Computed values

| Formula | Case | Method | Remark | Result |
|---|---|---|---|---|
| wurtzite Ga₀.₇₅Sc₀.₂₅N alloyed with Al at 25% of the cation sites | cell relaxed to zero stress, single Ga₂₄Sc₁₂Al₁₂N₄₈ SQS, lowest-energy polarization inversion path found with no imposed uniformity, 48 f.u. | HSE06 on r²SCAN+rVV10 geometries | not checked against measurements | ferroelectric switching barrier 79.0 meV per formula unit |
| polar o-HfO₂ with 3.12% of the cations replaced by Ba and 1.56% of the O sites left vacant as compensation | cell relaxed to zero stress, single Hf₃₁BaO₆₃ SQS, lowest-energy polarization inversion path found with no imposed uniformity, 32 f.u. | HSE06 on r²SCAN+rVV10 geometries | not checked against measurements | ferroelectric switching barrier 64.6 meV per formula unit |
| polar o-Hf₀.₅Zr₀.₅O₂ with 6.25% of the cations replaced by Sc and 1.56% of the O sites left vacant as compensation | (001) layer, +3% biaxial strain, one quasi-random Hf₁₅Zr₁₅Sc₂O₆₃ structure, lowest polarization-inversion path found with no constraint on the path, 32 formula units | r2SCAN meta-GGA | not checked against measurements; the path passes a structure below both polar states; its saddle is one of uniform reversal | ferroelectric switching barrier 1.6 meV per formula unit |
| polar orthorhombic (Pca21) HfO2 with Al on 6.25% of the cation sites, Ti on 3.12% of the cation sites and compensating vacancies on 1.56% of the O sites | stress-free, one quasi-random Hf29Al2TiO63 cell, uniform polarization reversal with oxygen crossing the cation planes, through Pbcm | DFT (PBEsol) | not checked against measurements | ferroelectric switching barrier 149.5 meV per formula unit; end-point energy difference of the switching path (final minus initial) at fixed dopant arrangement 10.9 meV per formula unit; Ps = ΔP/2 along the c axis 73.2 μC cm⁻² |
| wurtzite AlN alloyed with Sc at 12.5% of the cation sites | cell relaxed to zero stress, single Al₄₂Sc₆N₄₈ SQS, lowest-energy polarization inversion path found with no imposed uniformity, 48 f.u. | r2SCAN meta-GGA | not checked against measurements | ferroelectric switching barrier 76.4 meV per formula unit |
| polar orthorhombic (Pca21) HfO₂ with Ti on 3.12% of the cation sites | zero stress, single Hf₃₁TiO₆₄ SQS, homogeneous polarization switching via the tetragonal phase | DFT-LDA | not checked against measurements | ferroelectric switching barrier 74.3 meV per formula unit; end-point energy difference of the switching path (final minus initial) at fixed dopant arrangement 0.0 meV per formula unit; Ps = ΔP/2 along the c axis 57.2 μC cm⁻² |
| Zr-substituted wurtzite AlN (cation-site fraction 6.25%) with compensating cation vacancies (cation-site fraction 2.08%) | 0 GPa, one Al₄₄Zr₃N₄₈ quasirandom supercell, spatially uniform +P to −P switching through P6_3/mmc | HSE06 on r²SCAN+rVV10 geometries | not checked against measurements | ferroelectric switching barrier 158.5 meV per formula unit |
| Pca21-phase HfO₂ doped with 6.25% Al and 3.12% Ce (cation-site basis) and containing 1.56% compensating O vacancies (O-site basis) | zero stress, single Hf₂₉Al₂CeO₆₃ SQS, homogeneous polarization switching via the tetragonal phase | DFT-LDA | not checked against measurements; the tetragonal structure is distorted | ferroelectric switching barrier 52.1 meV per formula unit; end-point energy difference of the switching path (final minus initial) at fixed dopant arrangement 19.0 meV per formula unit; Ps = ΔP/2 along the c axis 49.0 μC cm⁻² |
| polar Pca2₁ phase of ZrO₂ with 6.25 cat.% In and 6.25 cat.% Ta | σ = 0, one Zr₂₈In₂Ta₂O₆₄ SQS supercell, coherent polarization reversal with polar/spacer layer exchange | r2SCAN meta-GGA | not checked against measurements; another path to the same state is lower | ferroelectric switching barrier 59.1 meV per formula unit |
| polar Pca2₁ phase of HfO₂ with 3.12 cat.% Al and 3.12 cat.% Ta | cell relaxed to zero stress, single Hf₃₀AlTaO₆₄ SQS, all units switched together through Pbcm, oxygen penetrating the cation planes | DFT (PBEsol) | not checked against measurements | ferroelectric switching barrier 163.6 meV per formula unit; end-point energy difference of the switching path (final minus initial) at fixed dopant arrangement -1.6 meV per formula unit; Ps = ΔP/2 along the c axis 70.4 μC cm⁻² |
| wurtzite-type AlN with calcium substituted on 16.7% and silicon on 16.7% of the cation sites | 0 GPa, one Al₃₂Ca₈Si₈N₄₈ quasirandom supercell, spatially uniform +P to −P switching through P6_3/mmc | DFT-LDA | not checked against measurements | ferroelectric switching barrier 260.4 meV per formula unit; end-point energy difference of the switching path (final minus initial) at fixed dopant arrangement -8.8 meV per formula unit; Ps = ΔP/2 along the c axis 128.8 μC cm⁻² |
| polar o-Hf₀.₅Zr₀.₅O₂ with 6.25% of the cations replaced by Y and 1.56% of the O sites left vacant as compensation | (001) layer, -3% biaxial strain, one quasi-random Hf₁₅Zr₁₅Y₂O₆₃ structure, lowest polarization-inversion path found with no constraint on the path, 32 formula units | DFT-LDA | not checked against measurements; the path passes a structure below both polar states | ferroelectric switching barrier 26.4 meV per formula unit |
| polar orthorhombic (Pca21) HfO2 with Sn on 12.5% of the cation sites | stress-free, one quasi-random Hf28Sn4O64 cell, uniform polarization reversal with oxygen crossing the cation planes, through Pbcm | r²SCAN+rVV10 | not checked against measurements | ferroelectric switching barrier 164.6 meV per formula unit; end-point energy difference of the switching path (final minus initial) at fixed dopant arrangement 0.2 meV per formula unit; Ps = ΔP/2 along the c axis 71.1 μC cm⁻² |
| polar orthorhombic (Pca21) ZrO₂ with Ce on 12.5% of the cation sites | cell relaxed to zero stress, single Zr₂₈Ce₄O₆₄ SQS, lowest-energy polarization inversion path found with no imposed uniformity, 32 f.u. | r²SCAN+rVV10 | not checked against measurements | ferroelectric switching barrier 22.0 meV per formula unit |
| polar o-HfO₂ with 3.12% of the cations replaced by Sr and 1.56% of the O sites left vacant as compensation | biaxially strained (+1%) (111) film, single Hf₃₁SrO₆₃ SQS, coherent polarization reversal, O-crossing path through Pbcm (cation planes traversed) | r2SCAN meta-GGA | not checked against measurements | ferroelectric switching barrier 175.6 meV per formula unit; end-point energy difference of the switching path (final minus initial) at fixed dopant arrangement -0.2 meV per formula unit; Ps = ΔP/2 along the c axis 68.7 μC cm⁻² |
| wurtzite Al0.67Sc0.33N with Y on 8.33% of the cation sites | (0001) film at -1% biaxial strain, one quasi-random Al28Sc16Y4N48 cell, uniform polarization reversal through the layered hexagonal structure | HSE06 on r²SCAN+rVV10 geometries | not checked against measurements | ferroelectric switching barrier 284.6 meV per formula unit |
| wurtzite GaN alloyed with La at 33.3% of the cation sites | (0001) film, +1% biaxial strain, Ga₃₂La₁₆N₄₈ SQS cell, homogeneous polarization switching via the h-BN-like structure | HSE06 on r²SCAN+rVV10 geometries | not checked against measurements | ferroelectric switching barrier 286.0 meV per formula unit |
| wurtzite-type GaN with calcium substituted on 12.5% and zirconium on 12.5% of the cation sites | 0 GPa, one Ga₃₆Ca₆Zr₆N₄₈ quasirandom supercell, spatially uniform +P to −P switching through P6_3/mmc | r2SCAN meta-GGA | not checked against measurements | ferroelectric switching barrier 286.5 meV per formula unit; end-point energy difference of the switching path (final minus initial) at fixed dopant arrangement -2.0 meV per formula unit; Ps = ΔP/2 along the c axis 117.4 μC cm⁻² |
| wurtzite AlN with Zn on 4.17% of the cation sites and Si on 4.17% of the cation sites | stress-free, one quasi-random Al44Zn2Si2N48 cell, lowest unconstrained path found for polarization reversal in 48 formula units | r2SCAN meta-GGA | not checked against measurements | ferroelectric switching barrier 88.6 meV per formula unit |
| polar orthorhombic (Pca21) Hf₀.₅Zr₀.₅O₂ with Te on 3.12% of the cation sites | σ = 0, one Zr₁₆Hf₁₅TeO₆₄ SQS supercell, coherent polarization reversal with polar/spacer layer exchange | DFT (PBEsol) | not checked against measurements; another path to the same state is lower | ferroelectric switching barrier 96.1 meV per formula unit |
| polar orthorhombic ZrO₂ containing Sn on 6.25% of cation sites and uncompensated V_O on 1.56% of O sites | σ = 0, one Zr₃₀Sn₂O₆₃ SQS supercell, coherent polarization reversal with polar/spacer layer exchange | r2SCAN meta-GGA | not checked against measurements | ferroelectric switching barrier 42.2 meV per formula unit; end-point energy difference of the switching path (final minus initial) at fixed dopant arrangement 19.9 meV per formula unit; Ps = ΔP/2 along the c axis 47.0 μC cm⁻² |
| polar o-Hf₀.₅Zr₀.₅O₂ with 12.5% of the cations replaced by In and 3.12% of the O sites left vacant as compensation | cell relaxed to zero stress, single Hf₁₄Zr₁₄In₄O₆₂ SQS, all units switched together through Pbcm, oxygen penetrating the cation planes | DFT-LDA | not checked against measurements | ferroelectric switching barrier 175.3 meV per formula unit; end-point energy difference of the switching path (final minus initial) at fixed dopant arrangement 22.2 meV per formula unit; Ps = ΔP/2 along the c axis 74.8 μC cm⁻² |
| polar orthorhombic (Pca21) HfO2 with Er on 12.5% of the cation sites and compensating vacancies on 3.12% of the O sites | stress-free, one quasi-random Hf28Er4O62 cell, uniform polarization reversal with the polar and spacer layers swapping roles | r2SCAN meta-GGA | not checked against measurements | ferroelectric switching barrier 49.9 meV per formula unit; end-point energy difference of the switching path (final minus initial) at fixed dopant arrangement 38.6 meV per formula unit; Ps = ΔP/2 along the c axis 42.0 μC cm⁻² |
| wurtzite Zn0.67Mg0.33O with Sn on 2.08% of the cation sites and compensating vacancies on 2.08% of the cation sites | stress-free, one quasi-random Zn30Mg16SnO48 cell, lowest unconstrained path found for polarization reversal in 48 formula units | r2SCAN meta-GGA | not checked against measurements | ferroelectric switching barrier 27.0 meV per formula unit |
| wurtzite GaN alloyed with Sc at 37.5% of the cation sites | cell relaxed to zero stress, single Ga₃₀Sc₁₈N₄₈ SQS, lowest-energy polarization inversion path found with no imposed uniformity, 48 f.u. | DFT-LDA | not checked against measurements | ferroelectric switching barrier 75.8 meV per formula unit |
| polar orthorhombic (Pca21) HfO₂ with Si on 6.25% of the cation sites | (001) layer, 0% biaxial strain, one quasi-random Hf₃₀Si₂O₆₄ structure, lowest polarization-inversion path found with no constraint on the path, 32 formula units | r²SCAN+rVV10 | not checked against measurements; the path passes a structure below both polar states | ferroelectric switching barrier 16.6 meV per formula unit |
| polar Pca2₁ phase of HfO₂ with 12.5 cat.% Gd and 12.5 cat.% Ta | cell relaxed to zero stress, single Hf₂₄Gd₄Ta₄O₆₄ SQS, all units switched together through Pbcm, oxygen penetrating the cation planes | r²SCAN+rVV10 | not checked against measurements | ferroelectric switching barrier 141.0 meV per formula unit; end-point energy difference of the switching path (final minus initial) at fixed dopant arrangement 0.6 meV per formula unit; Ps = ΔP/2 along the c axis 67.5 μC cm⁻² |
| Pca21-phase ZrO₂ doped with 6.25% Y and 3.12% Si (cation-site basis) and containing 1.56% compensating O vacancies (O-site basis) | cell relaxed to zero stress, single Zr₂₉Y₂SiO₆₃ SQS, all units switched together through Pbcm, oxygen penetrating the cation planes | r2SCAN meta-GGA | not checked against measurements | ferroelectric switching barrier 137.0 meV per formula unit; end-point energy difference of the switching path (final minus initial) at fixed dopant arrangement 8.7 meV per formula unit; Ps = ΔP/2 along the c axis 72.2 μC cm⁻² |
| polar orthorhombic (Pca21) HfO2 with Co on 6.25% of the cation sites and compensating vacancies on 3.12% of the O sites | stress-free, one quasi-random Hf30Co2O62 cell, uniform polarization reversal with oxygen crossing the cation planes, through Pbcm | r2SCAN meta-GGA | not checked against measurements | ferroelectric switching barrier 158.5 meV per formula unit; end-point energy difference of the switching path (final minus initial) at fixed dopant arrangement 0.1 meV per formula unit; Ps = ΔP/2 along the c axis 66.8 μC cm⁻² |
| wurtzite AlN:Zn (6.25% of cation sites) with compensating N vacancies (2.08% of N sites) | 0 GPa, one Al₄₅Zn₃N₄₇ quasirandom supercell, spatially uniform +P to −P switching through P6_3/mmc | r2SCAN meta-GGA | not checked against measurements | ferroelectric switching barrier 203.2 meV per formula unit; end-point energy difference of the switching path (final minus initial) at fixed dopant arrangement 2.5 meV per formula unit |
| polar orthorhombic (Pca21) Hf0.5Zr0.5O2 with Ca on 3.12% of the cation sites and compensating vacancies on 1.56% of the O sites | (111) film at +3% biaxial strain, one quasi-random Zr16Hf15CaO63 cell, uniform polarization reversal with oxygen crossing the cation planes, through Pbcm | HSE06 on r²SCAN+rVV10 geometries | not checked against measurements | ferroelectric switching barrier 184.7 meV per formula unit |
| polar o-ZrO₂ with 6.25% of the cations replaced by Sc and 1.56% of the O sites left vacant as compensation | biaxially strained (-2%) (111) film, single Zr₃₀Sc₂O₆₃ SQS, coherent polarization reversal, O-crossing path through Pbcm (cation planes traversed) | DFT (PBEsol) | not checked against measurements | ferroelectric switching barrier 123.9 meV per formula unit; end-point energy difference of the switching path (final minus initial) at fixed dopant arrangement 6.5 meV per formula unit; Ps = ΔP/2 along the c axis 65.4 μC cm⁻² |